{"formula": "half-Heusler TiPdGe", "xc": "WC", "reciprocal of the direction-averaged inverse hole effective mass [m_0]": 0.836}
{"formula": "Ca₂TeI₂", "sg": "R-3m", "xc": "AK13", "reciprocal of the direction-averaged inverse hole effective mass [m_0]": 0.855}